First-principles data

r2SCAN run on CaTaVO6 in Cm finished: average distance from V to its 5 nearest neighbors = 1.867 Å, average distance from Ta to its 5 nearest neighbors = 1.959 Å
r2SCAN run on CaNbVO6 in Cm finished: average distance from V to its 5 nearest neighbors = 1.861 Å, average distance from Nb to its 5 nearest neighbors = 1.959 Å